Simulation summary

We ran PBE0-D3(BJ)//ωB97X-D3(BJ) on the gas-phase dissociative ionization e⁻ + MgI2 → MgI + I⁺ + 2 e⁻ (remark: not checked against measurements) and found that its 0 K thermochemical threshold energy is 13.67 eV. When the aqueous-phase deprotonation reaction [Pd(NH₃)(H₂O)₃]²⁺ → [Pd(NH₃)(OH)(H₂O)₂]⁺ + H⁺ is calculated with ωB97M-V/C-PCM//B3LYP-D4 with no outer waters and a literature proton hydration energy (remark: the same calculation in ωB97M-V/SMD missed its lab check), the −log Ka at 25 °C is -3.7.